First-principles data

NdS2 (space group P21/c)
functional: DFT-PBEsol
lattice constant a: 7.919 Å
lattice constant b: 3.957 Å
lattice constant c: 7.857 Å
density: 5.622 g/cm³
mean distance to the nearest neighbour: 2.573 Å
β of the conventional cell: 90.21 °
experimental value: NdS2 (tetragonal): density 5.34 g/cm³

Sn2GeTeSe3 (space group P1), P1 order with 46% unlike pairs
functional: PET-OMat-S (machine-learned potential)
bulk modulus: 27 GPa

Hf6ZnBi2 (space group P-62m)
functional: PET-MAD-S 1.6 (machine-learned potential)
volume: 22.0 Å³ per atom

Ti5Al2C3 MAX phase, +1% uniaxial strain along [11-20]
functional: HISS
calculated band gap: 0.00 eV

LaInAl2O6 (space group R32)
functional: DFT-PBEsol
volume: 10.4 Å³ per atom

YRhH6 (space group R-3m)
functional: SevenNet-0 (machine-learned potential)
elastic constant C44: 13.31 GPa
Poisson's ratio (Hill average): 0.382
longitudinal speed of sound in a polycrystal: 4.575 km/s
transverse speed of sound in a polycrystal: 2.000 km/s
elastic Debye temperature: 325.0 K

K9NTe3 (space group Pm-3m)
functional: PET-MAD-S 1.6 (machine-learned potential)
volume: 36.7 Å³ per atom

SrO2 (space group C2/c)
functional: M06-SX
remark: doubtful: the differences between the cells may be largely numerical noise or rounding
mean electron effective mass: 0.89 electron masses